First-principles data

With MACE-MPA-0 (machine-learned potential), we obtain for yttrium orthoniobate (YNbO4) (P-4m2, tetragonal) a lowest q = 0 optical phonon frequency ν_opt (minus sign if imaginary) of -182.7 cm⁻¹. Calculations on AlCu (Pm-3m) (at 4 GPa) with optB86b-vdW yield a density of states within about 0.2 eV of the Fermi energy of 0.316 states/eV per atom. With MACE-MPA-0 (machine-learned potential), we obtain for ordered In1.5Ga0.5S3 (R3, rhombohedral) ((0001) plane strained biaxially by -1.5%) a strain energy per atom of 4.705 meV atom⁻¹ and an avg. in-plane stress (+ = tension) of -2.353 GPa. Calculations on BaSrHfTiO6 (P4/nmm, tetragonal) ((001) plane strained biaxially by -1.5%) with GGA-PBEsol (remark: doubtful) yield an effective mass of electrons of 0.63 m0. Calculations on cobalt iridium nickel silicide (CoIr2Ni5Si8) (Pm, monoclinic) with GGA-PBEsol yield a V/N of 12.4 A^3/atom. With GGA-PBEsol, we obtain for In3BP4 (Pmmm) a density of states within about 0.2 eV of the Fermi energy of 0.452 states/eV per atom. With PBE+D3(BJ), we obtain for Ti3S4Te2 (P-3m1) a lattice parameter a of 3.442 Å, a c-axis lattice parameter of 17.64 Å, a mass density of 4.835 g/cm³ and an average nearest-neighbour interatomic distance of 2.528 Å. With GGA-PBEsol, we obtain for ordered GeS1.5Se0.5 (Imm2, orthorhombic) a formation energy of -0.25 eV atom⁻¹. Calculations on Al4P3As (Cm) with GGA-PBE yield a mean distance between the aluminum site and the 4 closest atoms of 2.408 Å. Calculations on double perovskite ScBa2TaO6 (Fm-3m, cubic) (P4/mmm ordered phase, 100% dissimilar pairs) with r²SCAN yield a V/N of 14.0 A^3/atom. Calculations on CsZn4As3 (P4/mmm) with r²SCAN yield a formation energy of -0.41 eV atom⁻¹. With GGA-PBE, we obtain for ZnMnO2 (C2/m) a V/N of 10.6 A^3/atom.